HSE06-D3(BJ)//r2SCAN+rVV10 run on m-HfO2(-111) fluorinated to 18.3 F per nm², reaction Hf(HCOO)* + F* + HCOOH(g) → Hf(HCOO)2* + HF(g) at a top Hf atom (originally bonded to 6 F; already out on the surface, 6.3 Å from its lattice site), in a rebuilt form of the surface, 1.31 nm² cell (remark: not checked against measurements; includes a rearrangement of the surface; the surface has many rebuilt forms, and lower ones may exist; the surface is metastable, as it has a lower form) finished: reaction energy of the ligand's uptake = -0.42 eV